DFT results

Task: estimate the HISS result for TmSeO3Cl (Pnma).
Answer: calculated E_g 5.73 eV

Q: What does r²SCAN+D3(BJ)-ATM give for the (11-20) surface of Ba2Zn2O2SeTe (P3m1) (6.3 Å film)?
A: The calculated E_g is 2.63 eV.

Task: estimate the PBEsol result for Sn incorporated on the Ge sublattice (Sn_{Ge}) (next to 3 Cu and 6 Sc) in CuScGe (P31m) (1 in every 9 substituted).
Answer: substitution energy 0.90 eV

Q: What does PBEsol give for a (110) slab of In5AgMg4 (thickness of about 9 Å, with substitution of the outermost In by Cd) (remark: doubtful: a label or description may not fit the structure that was computed)?
A: The distance from a substituent to the closest unsubstituted atom of the slab is 2.946 angstrom.

Task: estimate the r²SCAN result for the (010) surface of Mg2CdSe3 (Cc) (12.7 Å film).
Answer: calculated E_g 2.70 eV

Q: What does r²SCAN give for GaRh3Sc2(10-10) (P-3m1) (slab thickness = 7.6 Å)?
A: The mean distance to the closest neighbouring atom is 2.581 angstrom, the separation of the film's two opposite outermost atomic planes is 6.439 angstrom and the smallest interatomic separation is 2.517 angstrom.

Task: estimate the PBEsol result for SnHgAg2S2Se2 (P1).
Answer: calculated E_g 0.00 eV

Q: What does MACE-MPA-0 (machine-learned potential) give for Zn incorporated on the Fe sublattice (Zn_{Fe}) in Pt9Rh2Fe (P4/mmm) (1 in every 4 substituted)?
A: The substitution energy is -0.48 eV.

Task: estimate the r²SCAN+rVV10 result for Sn2Ga3FeSc3 (P-62m).
Answer: density of states N(E) averaged over approximately E_F ± 0.4 eV 0.346 states/eV per atom

Q: What does HSE03 give for CuLaCaTe3(010) (P21/m) (slab thickness = 4.3 Å)?
A: The VBM depth below vacuum is 5.55 eV.

Task: estimate the r²SCAN result for VPd (P4/mmm).
Answer: density of states N(E) averaged over approximately E_F ± 0.2 eV 0.891 states/eV per atom, mean Fermi speed 3.979 10⁵ m/s, isotropic shear modulus μ (Hill approximation) 99.39 GPa, polycrystalline Young's modulus (Hill) 258.5 GPa, C11 428.0 GPa and C12 71.07 GPa

Q: What does r²SCAN give for BiAuSrSe3(110) (P21/m) (slab thickness = 10.8 Å)?
A: The mean distance to the closest neighbouring atom is 2.749 angstrom, the separation of the film's two opposite outermost atomic planes is 10.63 angstrom and the smallest interatomic separation is 2.515 angstrom.

Task: estimate the PBEsol result for a neutral Zr vacancy in ZrNbZn6 (P4/mmm) (32-atom cell).
Answer: density of states N(E) averaged over approximately E_F ± 0.4 eV 0.583 states/eV per atom

Task: estimate the GAM result for ordered Cd0.8Zn0.2Te(100) (I-4) (slab thickness = 20.2 Å).
Answer: VBM depth below vacuum 5.00 eV

Task: estimate the r²SCAN result for TaW3N4 (P-6m2).
Answer: density of states N(E) averaged over approximately E_F ± 0.4 eV 0.425 states/eV per atom

Q: What does r²SCAN+D3(BJ) give for a 2D slab of VCl3 (vanadium trichloride) (C2/m) (1-layer) (remark: doubtful)?
A: The cleaving energy is 0.22 J m⁻².

Q: What does PBEsol give for the (101) surface of Mn2Fe2Co3 (I4/mmm) (8.2 Å film) (remark: doubtful)?
A: The E_surf is 2.95 J m⁻².

Q: What does r²SCAN give for Sn substituting for Zn in Ni9ZnSb2 (P4/mmm) (1 in 4) (remark: doubtful)?
A: The net μ_spin per cell is 1.828 Bohr magnetons.

Task: estimate the PBEsol result for RhKRb2F6(110) (Fm-3m) (slab thickness = 6.3 Å).
Answer: E_surf 0.29 J m⁻²

Q: What does HSE06 give for a neutral Ti vacancy in TiAu4Zn3 (P4/mmm) (32-atom cell)?
A: The density of states N(E) averaged over approximately E_F ± 0.4 eV is 0.382 states/eV per atom.

Task: estimate the LDA result for U2SbN2(101) (I4/mmm) (slab thickness = 7.3 Å).
Answer: E_surf 1.61 J m⁻²

Q: What does HSE03 give for neutral Sc on the Pd site (Sc_{Pd}) (next to 4 Ga, 3 Mg and 1 Sc) in Ga2Pd4ScMg (R-3m) (32-atom host supercell)?
A: The density of states N(E) averaged over approximately E_F ± 0.4 eV is 0.401 states/eV per atom.

Task: estimate the HSE06 result for As incorporated on the Ru sublattice (As_{Ru}) in CsCl-type ruthenium monoaluminide (1 in every 16 substituted).
Answer: density of states N(E) averaged over approximately E_F ± 0.4 eV 0.392 states/eV per atom

Task: estimate the HSE06 result for the (11-20) surface plane of IrF3 (iridium(III) fluoride) (R-3c) (slab thickness = 4.9 Å).
Answer: calculated lowest direct band-gap energy E_dir 2.285 eV

Q: What does r²SCAN give for neutral H at an interstitial site (H_{i}) in AuPtK5O2 (P4/mmm) (36-atom host supercell)?
A: The net μ_spin per cell is 1 Bohr magnetons and the maximum local spin moment is 0.126 Bohr magnetons.

Task: estimate the LDA result for a neutral native S interstitial (S_{i}) in Sn4TaS7Se3 (P3m1) (45-atom host supercell).
Answer: density of states N(E) averaged over approximately E_F ± 0.4 eV 0.188 states/eV per atom

Task: estimate the r²SCAN+rVV10 result for Cr substituting for Ta in Zn3Ta2O8 (C2/c) (1 in 4) (remark: doubtful: it includes the strain energy of another functional's geometry).
Answer: substitution energy 4.91 eV

Q: What does PBEsol give for PtCo3V2 (Cmmm) (remark: doubtful: it relaxed to a cell whose proportions differ from the given one's by over 8%)?
A: The volume is 11.6 Å^3/atom.

Q: What does HSE06 give for SrBa5SO5 (Cm)?
A: The average distance from O to its 6 nearest neighbors is 2.802 angstrom and the average distance from S to its 6 nearest neighbors is 3.047 angstrom.

Task: estimate the OFR2 result for Pt substituting for Au in Au2Sn3 (R-3c) (1 in 12).
Answer: density of states N(E) averaged over approximately E_F ± 0.4 eV 0.450 states/eV per atom

Task: estimate the HSE12s result for Rb2MgZnF6 (P4/mmm).
Answer: calculated widest band gap in the vicinity of the Fermi level 8.323 eV and calculated E_gap (HOMO-LUMO) 8.323 eV

Q: What does mTASK give for a sheet of HfSSe (C2/m) (1 layer)?
A: The VBM depth below vacuum is 6.22 eV.